Relaxed structures from a DFT study of the aqueous cleavage of the Si-H bond of SiH(SiH3)F-H (a cluster model of silicon) by OH⁻; 3 further explicit waters

They can include metastable forms and fragments. Learned potentials proposed many of the starting structures.

The reactants' complex (1 F, 12 H, 4 O and 2 Si atoms, charge -1, singlet), relaxed in B3LYP-D4 in a continuum of water:
19
pbc="F F F"
F 1.824 -0.663 0.753
Si 0.852 -1.877 0.213
Si 0.204 -1.447 -2.003
H 1.671 -3.109 0.311
O 0.365 1.08 2.804
O 1.345 1.866 -0.823
O -2.741 0.077 0.255
O -0.849 1.828 0.609
H -0.281 -1.949 1.162
H 1.402 -1.133 -2.823
H -0.425 -2.691 -2.521
H -0.772 -0.336 -2.09
H -1.215 2.72 0.701
H 1.093 0.536 2.468
H 0.484 1.87 -0.283
H -2.008 0.776 0.372
H -0.117 1.39 1.964
H 1.894 1.201 -0.382
H -2.726 -0.14 -0.688

The products' complex (1 F, 12 H, 4 O and 2 Si atoms, charge -1, singlet), relaxed in B3LYP-D4 in a continuum of water:
19
pbc="F F F"
F 1.615 1.641 -2.506
Si 0.892 1.264 -1.065
Si -1.124 2.492 -1.079
H -0.146 0.635 2.511
O 0.668 -0.301 -0.929
O -1.658 -1.401 -0.368
O -0.257 -3.198 1.293
O 2.117 -1.83 0.645
H 1.862 1.822 -0.076
H -0.896 3.953 -1.26
H -2.018 2.034 -2.18
H -1.861 2.309 0.202
H -0.849 -2.626 0.754
H -2.148 -0.762 0.172
H -0.795 -0.937 -0.601
H -0.051 0.178 1.91
H 0.626 -2.789 1.15
H 1.604 -1.204 0.044
H 2.421 -1.279 1.38

An intermediate (1 F, 12 H, 4 O and 2 Si atoms, charge -1, singlet), relaxed in B3LYP-D4 in a continuum of water:
19
pbc="F F F"
F -1.922 0.327 -1.627
Si -1.645 -0.013 0.188
Si -0.235 1.88 0.119
H -1.194 -1.365 -0.23
O -1.291 -0.472 1.901
O 2.04 -1.352 -0.873
O 1.313 -1.13 1.79
O 0.218 -0.754 -2.956
H -3.1 0.227 0.406
H 0.938 1.669 -0.778
H 0.322 2.279 1.447
H -0.948 3.079 -0.414
H -1.476 0.22 2.553
H 1.759 -1.243 0.069
H 2.791 -0.749 -0.976
H 0.355 -0.876 1.91
H 1.817 -0.417 2.209
H -0.57 -0.357 -2.525
H 0.829 -0.953 -2.213

An intermediate (1 F, 12 H, 4 O and 2 Si atoms, charge -1, singlet), relaxed in B3LYP-D4 in a continuum of water:
19
pbc="F F F"
F -0.374 -2.42 1.068
Si -1.046 -1.071 1.723
Si -3.032 -0.681 0.521
H 0.079 1.441 -0.249
O 0.002 0.161 1.654
O 0.382 -0.536 -1.819
O 2.544 1.992 0.024
O 3.077 -0.603 -0.978
H -1.275 -1.438 3.142
H -3.674 0.571 1.002
H -2.764 -0.55 -0.935
H -3.986 -1.804 0.725
H 0.036 0.771 0.753
H 0.269 -0.218 -2.727
H 0.224 0.269 -1.248
H 2.756 2.689 -0.616
H 1.564 1.832 -0.092
H 3.045 0.305 -0.604
H 2.172 -0.709 -1.344
